Calculated properties

- Cd2SeS (space group Pna21): r²SCAN+rVV10 elastic shear modulus 15 GPa, Young's modulus of elasticity 41 GPa
- barium tungstate-II: r²SCAN+U elastic shear modulus 33 GPa, Young's modulus of elasticity 84 GPa
- monoclinic LiLu2Mg2AsS4 (space group C2/m, #12): r2SCAN elastic shear modulus 44 GPa, Young's modulus of elasticity 110 GPa
- trigonal GaAl2C (space group P3m1, #156): r2SCAN elastic shear modulus 66 GPa, Young's modulus of elasticity 166 GPa